First-principles data

crystal & space group & case & functional & remark & result \\
\hline
orthorhombic ordered Mg$_{0.2}$Zn$_{0.8}$Se$_{0.2}$Te$_{0.8}$ & #44 & uniaxially strained by +2.4% along [001], zero transverse strain & r2SCAN & - & computed minimum direct band gap 1.687 eV \\
WTi2Si6 & C222 & - & PET-OMAD-S (machine-learned potential) & - & bulk modulus B$_0$ 162 GPa \\
tetragonal ordered ZnS$_{0.5}$Se$_{0.5}$ & #122 & - & PBEsol & - & lowest ω$_{opt}$(Γ) (< 0 if imaginary) 75.86 cm⁻¹; average κ$_L$ at 300 K 17.55 W/(m K); lattice thermal conductivity perpendicular to the c axis at 300 K 17.07 W/(m K); c-axis component of the lattice thermal conductivity tensor at 300 K 18.50 W/(m K); Tr(κ$_L$)/3 at 300 K with zero isotopic mass variance 18.44 W/(m K) \\
trigonal Hf$_3$S$_2$Se$_2$Te$_2$ & #156 & biaxially strained by -1.5% in the (0001) plane & HSE06+D3(BJ) & - & DOS near E$_F$ (about ±0.2 eV) 0.162 states/eV per atom; energy difference ΔE with respect to the unstrained lattice 4.693 meV atom⁻¹; ⟨σ$_∥$⟩ (tension positive) -2.056 GPa \\
tetragonal MoRuHg & #107 & keeping the MoRuAu lattice & r2SCAN & without LO-TO splitting & top zone-centre optical mode 240 cm⁻¹ \\
LuH2Cl & R-3m & - & rVV10 & doubtful & electron effective mass 0.73 m_0 \\
orthorhombic sulfur dioxide & #19 & under +4.5% shear between [001] and [010] & rVV10 & - & computed band gap 2.48 eV \\
tetragonal MnPt$_8$ & #139 & under +4.5% shear between [100] and [001] & r2SCAN & - & magnetic moment per atom 0.58 μB per atom \\
rhombohedral ordered In$_{0.5}$Ga$_{1.5}$Ge$_2$O$_7$ & #166 & - & r²SCAN+D3(BJ) & - & formation energy from the elements -1.79 eV atom⁻¹ \\
tetragonal ordered InP$_{0.5}$As$_{0.25}$Sb$_{0.25}$ & #115 & - & PET-OMAD-S (machine-learned potential) & - & C44 32.03 GPa; Poisson's ratio (Hill) 0.307; Vickers hardness H$_V$ from an empirical formula 3.617 GPa; longitudinal wave speed c$_L$ in a polycrystal 4.034 km s⁻¹; v$_t$ (polycrystal) 2.130 km s⁻¹; Debye temperature Θ$_D$ from the average sound velocity 232.8 K \\
monoclinic Ca$_2$MgN$_2$ & #9 & - & r²SCAN+D4 & - & static ε$_r$ 15.9 \\
tetragonal La$_2$CoCuC & #123 & - & HSE06 & without LO-TO splitting & top zone-centre optical mode 726 cm⁻¹ \\